Computed values

compound & symmetry & case & method & remark & result & experiment \\
\hline
ZrIr2Zn & P4/mmm & - & PET-OMat-S (machine-learned potential) & - & bulk modulus 199 GPa & - \\
Na1 Se1 & Immm, orthorhombic & - & DFT (PBEsol) & - & formation energy -0.76 eV/atom & Na1 Se1 (P-62m): formation enthalpy -194.2 kJ/mol \\
B1 P1 & Fm$\bar{3}$m, cubic & - & DFT (r2SCAN) & - & calculated band gap 0.00 eV & B1 P1 (F-43m): band gap 2.0 eV (298 K) \\
As2 P10 Ru3 & P1, triclinic & - & DFT (r2SCAN) & doubtful & hole mass (harmonic mean over directions) 0.582 m_e & - \\
Al5 Ga1 N5 Sb1 & R3, rhombohedral & - & SG4 & - & volume 12.7 Å³/atom & - \\
orthorhombic PbBr$_2$ & - & at 4 GPa & DFT (r2SCAN) & without LO-TO splitting & highest zone-center phonon 158 cm-1 & - \\
Nb1 P4 Ta1 & P1, triclinic & - & DFT (r2SCAN) & - & volume 16.0 Å³/atom & - \\
Hf2 O8 Si1 Sn1 & Cmm2, orthorhombic & - & hybrid DFT (HSE06) & - & calculated smallest direct gap 4.717 eV & - \\
In5Al3As8 & R3m & - & DFT (r2SCAN) & - & formation energy -0.46 eV/atom & - \\
Cu2 Ti3 & I4/mmm, tetragonal & - & hybrid DFT (HSE06) & - & density of states within about 0.2 eV of the Fermi level 0.741 states/eV per atom & - \\
VPt3 & Pm-3m & +2% uniaxial strain along [111] & LAK & doubtful & mean Fermi velocity 3.141 10⁵ m/s & - \\
As1 B2 P1 & P$\bar{4}$m2, tetragonal & - & r2SCAN0 & - & calculated band gap 2.57 eV & - \\